DFT results

crystal & system & method & remark & C_Q (e²qQ/h) of ¹¹⁵In [MHz] \\
\hline
amorphous InGaZnO4 (cooled at 3 K/ps) & In atom (bonded to 5 O; 3.40 Å from the defect) at interstitial H (charge -1; as H on metal; nearest metals Zn at 1.6 Å, Ga at 2.0 Å, Zn at 2.2 Å, Zn at 2.8 Å and Ga at 2.9 Å) & HSE06 on r²SCAN geometries & such values missed their lab check, which had only other elements; a learned potential made the glass; usually not the lowest form at this charge & -285 \\